Simulation summary

With DFT (r2SCAN), we obtain for Mg2Pb5S5Se2 [#8] a unit cell dimension a of 7.100 Å, a cell length b of 4.099 Å and a length of lattice vector c of 24.00 Å.
With DFT (r2SCAN), we obtain for HfNb2V3N6 [#156] a unit cell dimension a of 2.904 Å and a length of lattice vector c of 16.05 Å.